Simulation summary

According to HSE06, the (001) facet of Bi2 Hg1 Sn2 [P-1] (11.5 Å film) has a calculated band gap of 0.00 eV.
According to HSE03, C3 Nb2 V2 [C2/m] has a calculated band gap of 0.00 eV.
According to sX-LDA, the (100) surface of Si2GeSn [Ama2] (12.1 Å film, hydrogen-capped) has a calculated band gap of 0.86 eV.
At the PBEsol level, the (100) facet of Sb1 Sr2 [I4/mmm] (4.9 Å film) shows a calculated band gap of 0.15 eV.
According to HSE06, La2AsBi [C2/m] has a calculated band gap of 0.00 eV.
At the r2SCAN+D3(BJ)-ATM level, a two-dimensional crystal of Ge1 Se1 Te3 Zr1 [Cmc21] (2 layers) shows a calculated band gap of 0.98 eV.
At the r2SCAN+D4 level, the (100) surface of Cu5Al2Si [I4/mmm] (3.8 Å film) shows a calculated band gap of 0.00 eV.
According to rev-vdW-DF2, the (001) surface of Hf2Nb2C3 [C2/m] (10.7 Å film) has a calculated band gap of 0.00 eV.
At the HSE06 level, the (001) surface of ZnTa2O6 [P42/mnm] (9.2 Å film) shows a calculated band gap of 4.60 eV. As measured, bulk ZnTa2O6 (Pbcn) has a band gap of 4.36 eV.
At the PBEsol level, the (100) facet of Ca2 P1 Sb2 Sc2 [I4/mmm] (12.1 Å film) shows a calculated band gap of 0.00 eV.
According to HSE06, the (001) facet of Na1 O6 Pb2 Ru1 [P21/c] (16.1 Å film) has a calculated band gap of 0.00 eV.
At the HISS level, the (110) surface of VN [I41md] (5.6 Å film) shows a calculated band gap of 1.34 eV. Experiment gives bulk VN (NaCl type, Fm-3m) a band gap of 0 eV (a metal, no gap).
According to HSE06, the (11-20) facet of In3 Ni2 [P-3m1] (4.4 Å film) has a calculated band gap of 0.00 eV.
According to HSE06, the (001) facet of Au1 Li2 Sn2 [I41/amd] (14.7 Å film) has a calculated band gap of 0.00 eV.
According to rVV10, N3 Nb4 [Fmmm] has a calculated band gap of 0.00 eV. Experiment gives N3 Nb4 (tetragonal, I4/mmm) a band gap of 0 eV (a metal, no gap).
At the vdW-DF-cx level, the (110) facet of Ru1 Sn1 Ti1 V1 [F-43m] (8.9 Å film) shows a calculated band gap of 0.00 eV.
At the r2SCAN+SOC level, the (010) facet of Mo1 Si1 Ta1 [Ima2] (9.0 Å film) shows a calculated band gap of 0.00 eV.
According to WC, Zr2Sn [I4/mmm] has a calculated band gap of 0.00 eV.
According to HSE06, NaLi2BiO4 [Fmmm] has a calculated band gap of 2.47 eV.
According to r2SCAN, the (010) facet of Rh3 Ta2 [Fdd2] (13.1 Å film) has a calculated band gap of 0.00 eV.
At the HSE06 level, C1 Mo1 Ti1 [I41md] shows a calculated band gap of 0.00 eV.
At the HSE06 level, In4GaTe3Se2 [R3m] shows a calculated band gap of 0.00 eV.
According to HSE06, a (100) slab of In5 Ti2 (about 10 Å thick, with Zn for the outermost In) has a calculated band gap of 0.00 eV.
According to HSE06, ordered Sn0.5Ge0.25Si0.25 [P21/m] has a calculated band gap of 0.59 eV.